First-principles data

According to WC, BeCd2HgTe4 in I-42m (remark: doubtful: it includes the strain energy of another functional's geometry) has a ΔE$_{mix}$ vs. I$\bar{4}$2m BeCd$_3$Te$_4$ and I$\bar{4}$2m BeHg$_3$Te$_4$ of 0.313 meV atom⁻¹.